First-principles data

AcC2 (I4/mmm), (110) facet
functional: r2SCAN+rVV10
surface energy: 0.79 J/m^2

zinc-blende BSb
functional: derived from a search for surface states (r2SCAN)
remark: a learned potential puts a cut that couldn't be used 0.27 J/m² lower
semilocal Eg(surface)/Eg(bulk): 23 %